Calculated properties

tetragonal Pt2Pd3 in I4/mmm, biaxial ε_∥ = +0.5%, (110) plane
functional: r²SCAN
electronic density of states near the Fermi level (within about 0.2 eV): 1.839 states/eV per atom
E_strained − E_unstrained: 0.396 meV atom⁻¹
mean biaxial stress (tension positive): 0.757 GPa

orthorhombic Mg2ZnIn in Cmmm, constrained to the Mg2AuIn lattice
functional: vdW-DF3-opt1
electronic density of states near the Fermi level (within about 0.2 eV): 0.388 states/eV per atom

ZrMoS4 in Pm
functional: r2SCAN+D3(BJ)
electronic density of states near the Fermi level (within about 0.2 eV): 0.572 states/eV per atom

tetragonal HfZrMo2 in P4/mmm, constrained to the HfTaMo2 lattice
functional: HISS+SOC
electronic density of states near the Fermi level (within about 0.2 eV): 1.178 states/eV per atom
average electron speed at the Fermi level: 4.734 10⁵ m/s